{"compound": "CuInTe2", "space_group": "I-42d", "method": "r²SCAN+rVV10", "shear modulus [GPa]": 22, "Young's modulus of elasticity [GPa]": 57, "measured": "Young's modulus 64 GPa (chalcopyrite, ultrasound)"}